cadmium metaborate (CdB2O4) (space group I-4, No. 82) / HSE06 / calculated minimum direct band gap 6.19 eV
SrAlSiN3 (space group Cc, No. 9) / HSE06 / calculated minimum direct band gap 4.73 eV